- ZrO₂ (amorphous), reaction Zr-O + H2 → Zr-H + H-O of one molecule with one Zr-O bond, at one 2.16 Å bond picked for a low product, with the attacked Zr bonded to 6 O, and the leaving O to 3 Zr at angles of 101° and 102° to the bond, in the product: r2SCAN+rVV10 (remark: a learned potential made the glass; other bonds change too; the attacked bond doesn't fully break) distance from the attacked Zr to the leaving O 2.36 Å, distance from the attacked Zr to the molecule's attacking H 2.03 Å, distance from the molecule's attacking H to the transferred H 2.28 Å, distance from the leaving O to the transferred H 0.97 Å
- Zr₂Al₂O₇ (amorphous), reaction Zr-O + H2O → Zr-OH + H-O of one molecule with one Zr-O bond, at the saddle point for one 2.18 Å bond chosen for a low-lying saddle, Zr under attack bound to 6 O, departing O bound to 3 Zr at 104° and 133° from the bond: r2SCAN+rVV10 (remark: a learned potential made the glass; other bonds change too; the attacked bond doesn't fully break; a higher saddle may lie on the way) distance from the attacked Zr to the leaving O 2.30 Å, distance from the attacked Zr to the molecule's O 2.79 Å, distance from the molecule's O to the transferred H 1.18 Å, distance from the leaving O to the transferred H 1.19 Å